An ordered monolayer of the phosphonic acid C11H25O4P (R-PO(OH)2 → RPO3H* + ½ H2, R = 11-hydroxyundecyl) on bare Al(111) surface (4.84 molecules/nm², 1 per cell) was studied in r²SCAN+rVV10 on rev-vdW-DF2 geometries (remark: not checked against measurements), where its work function of the bare surface equals 4.21 eV.
An ordered monolayer of C6H6O (R-OH → RO* + H*, R = phenyl, H* on a surface anion) on bare RuO2(110) (2.55 molecules per nm², 1 per cell) was studied in BEEF-vdW on rev-vdW-DF2 geometries (remark: not checked against measurements; r2SCAN+rVV10's magnetism here may be an artefact), where its work function of the bare surface equals 5.78 eV.
Within optB88-vdW on rev-vdW-DF2 geometries, an ordered monolayer of the amine C10H6F17N (R-NH2 → RNH2*, R = 1H,1H,2H,2H-perfluorodecyl) on bare Ti(0001) (3.37 molecules per nm², 1 per cell) (remark: not checked against measurements; r2SCAN+rVV10's magnetism here may be an artefact; noisy by about 0.05 eV) is found to have a work function of the bare surface of 4.58 eV.